Simulation summary

- (110) Pt4Rh surface in I4/m, 4.4 Å thick: GGA-PBEsol work function φ 5.58 eV
- Sc5HfN6 in C2/m, (010) surface, 14.2 Å film: GGA-PBEsol work function φ 2.34 eV
- SrCu2In5 in C2/m, (001) surface, 12.1 Å film: HSE06 work function φ 4.21 eV
- Sn3Si6C in Imm2, (010) surface, 5.9 Å film: MGGAC (remark: doubtful) work function φ 4.86 eV
- (100) Zn2AuMg surface in I-4m2, 8.1 Å thick: r²SCAN (remark: doubtful) work function φ 4.07 eV
- (001) Zr2Y2N3 surface in C2/m, 5.5 Å thick: GAM work function φ 3.45 eV
- WPt2 in Immm, (010) surface, 9.9 Å film: HSE06 work function φ 5.01 eV
- Nb5Se2 in I4/mmm, 2D form, 2 layers thick: r²SCAN+D3(BJ) work function φ 4.09 eV
- (100) GaCuPt4 surface in C2/m, 22.0 Å thick: GGA-PBEsol work function φ 5.66 eV
- (110) Al3CuPd4 surface in P4/mmm, 6.4 Å thick: r²SCAN work function φ 4.82 eV
- (100) Ga3Co surface in P4_2/mnm, 12.4 Å thick: MS2 work function φ 4.55 eV
- (001) NiBaGe surface in Cmce, 11.6 Å thick: optPBE-vdW work function φ 3.99 eV
- (10-10) In2CuNi2 surface in P-3m1, 10.7 Å thick: N12 work function φ 3.91 eV
- (11-20) AlZr6N surface in R-3, 8.4 Å thick: GGA-PBEsol work function φ 3.56 eV
- (100) Ni2PtCo surface in I-4m2, 5.4 Å thick: GGA-PBEsol work function φ 5.12 eV
- (10-10) Sc8Te surface in P-62m, 21.7 Å thick: LDA work function φ 2.73 eV